{"formula": "amorphous In-Ga-Zn-O (In:Ga:Zn = 1:2:1)", "case": "Ga atom (neighbours O at 1.87, 1.88 and 1.89 Å; H at 1.55 Å; nearest metal Zn at 2.80 Å; 1.55 Å from the defect) at an O vacancy holding one H (charge +1; as H on metal; the missing O was bonded to 1 In and 2 Ga; nearest metals Ga at 1.6 Å, Ga at 2.8 Å, In at 2.8 Å, In at 2.9 Å and Zn at 3.2 Å)", "xc": "LAK on r2SCAN geometries", "remark": "such values missed their lab check; a learned potential made the glass", "C_Q(⁷¹Ga) [MHz]": -28.1, "asymmetry parameter of the nuclear quadrupole interaction": 0.52}
{"formula": "elemental ruthenium (Ru)", "sg": "P6₃/mmc", "case": "interstitial-substitutional N-P pair (P on the Ru site), 96-site supercell, 3.50 Å apart, sharing 1 host neighbour, N beside 6 Ru", "xc": "RPBE on rescaled r2SCAN geometries", "remark": "not checked against measurements; the interaction reaches far, so further shells and periodic images may matter", "pair binding energy (positive when binding is favorable) [eV]": 0.118}